Computed values

According to r2SCAN+rVV10 with PBEsol's Born charges and ε∞, a rutile TiO2 supercell (16 formula units) with 1 In and 1 P substituting for Ti atoms (most stable arrangement identified, unstressed, Cm (No. 8), ideal rutile frame with a ≤ b, mechanically clamped monodomain at 0 K) (remark: this method missed its lab check; the cell is polar, so this may be a frozen ferroelectric's response; undoped rutile TiO2 comes out much too soft) has a mean static dielectric constant ε_0 of 208, a total (electronic + ionic) dielectric constant along a of 239, a total (electronic + ionic) dielectric constant along b of 239 and a static dielectric tensor component ε_cc of 145. At the LDA level, Pca21 Hf0.5Zr0.5O2 with S replacing 1.56% of the anions (stress-free, Hf16Zr16O63S SQS supercell, one configuration) shows an average low-frequency dielectric constant at constant strain of 23.1, a static dielectric tensor component ε_11 at fixed strain, with 1 along the long axis a of 20.6, an ε_22^S (static) of 25.5 and a clamped static relative permittivity along the polar axis c of 23.2. According to r²SCAN, tetragonal (P42/nmc) ZrO2 with Al on 3.12% of the cation sites and V on 3.12% of the cation sites (stress-free, one quasi-random Zr30AlVO64 cell) (remark: the same calculation in r2SCAN+rVV10 missed its lab check) has an average low-frequency dielectric constant at constant strain of 52.1, a lowest principal static dielectric constant at constant strain of 19.5, a middle principal static relative permittivity at fixed strain of 63.7 and an ε_max^S (static, largest principal value) of 73.0. At the GGA-PBEsol level, anatase TiO2 with 1 Dy for Ti and 1 F for O in 16 formula units (lowest arrangement found, stress-free, space group Pm, the ideal anatase cell's axes a ≤ b, single domain at 0 K and fixed strain) (remark: the same calculation in r2SCAN+rVV10 missed its lab check; functionals give different space groups; the cell is polar, so this may be a frozen ferroelectric's response) shows a mean static dielectric constant ε_0 of 50.9, a total (electronic + ionic) dielectric constant along a of 55.3, a total (electronic + ionic) dielectric constant along b of 69.4 and a static dielectric tensor component ε_cc of 27.9.